DFT results

Au5Ca2Sn (I4mm, tetragonal) by r2SCAN meta-GGA -> real dielectric function ε1(633 nm) -13, absorptive part ε2 of the complex permittivity for 633 nm light 16
Ba6Ge2N (P21/c, monoclinic) by r2SCAN meta-GGA -> principal component of the electric field gradient at the germanium site 3.08 ×10²¹ V/m², electric field gradient asymmetry η at the germanium nucleus 0.70, Ge NQCC (absolute value) 14.6 MHz, maximum germanium nuclear quadrupole resonance (NQR) frequency 2.33 MHz, principal component of the electric field gradient at the nitrogen site -0.49 ×10²¹ V/m², electric field gradient asymmetry η at the nitrogen nucleus 0.88
Ba4BiIn (C2/c, monoclinic) by r2SCAN meta-GGA -> plasma energy 1.56 eV, √⟨v_F²⟩ 3.47 ×10⁵ m/s, electrical resistivity times electron MFP 78.9 ×10⁻¹⁶ Ω m², ωp,min 1.09 eV, maximum plasma frequency 2.22 eV, product of bulk resistivity and mean free path (ρ0λ) along the optimal axis 44.5 ×10⁻¹⁶ Ω m²
Ba2S6Tl3U (C2/m, monoclinic) by r²SCAN+rVV10 -> conduction-band effective mass along a 1.7 mₑ
IrRh3Zr4 (I4/mmm, tetragonal) by r2SCAN meta-GGA -> electronic DOS at the Fermi energy 0.83 per eV per atom
Ba2Sn3Zn5 (Ibam, orthorhombic) by r2SCAN meta-GGA -> enthalpy of formation -0.42 eV atom⁻¹
AuCuMg2 (Fm-3m, cubic) by r2SCAN meta-GGA -> interband imaginary permittivity ε″ at 3 eV 4.0, interband imaginary permittivity ε″ at 5 eV 3.2
InLaY (I4mm, tetragonal) by r2SCAN meta-GGA -> plasma energy 2.70 eV, √⟨v_F²⟩ 3.78 ×10⁵ m/s, electrical resistivity times electron MFP 29.4 ×10⁻¹⁶ Ω m², ωp,min 1.17 eV, maximum plasma frequency 3.20 eV, product of bulk resistivity and mean free path (ρ0λ) along the optimal axis 21.4 ×10⁻¹⁶ Ω m²